DFT results

With r2SCAN, we obtain for silver (space group Fm-3m, #225) (tensile loading in the [211] direction, uniaxial stress state) an interatomic distance for the most elongated Ag–Ag neighbor pair under 0% tensile strain of 2.903 Å, an interatomic distance for the most elongated Ag–Ag neighbor pair under 1% tensile strain of 2.922 Å, an interatomic distance for the most elongated Ag–Ag neighbor pair under 2.5% tensile strain of 2.950 Å, an interatomic distance for the most elongated Ag–Ag neighbor pair under 5% tensile strain of 3.001 Å and an interatomic distance for the most elongated Ag–Ag neighbor pair under 7.5% tensile strain of 3.053 Å.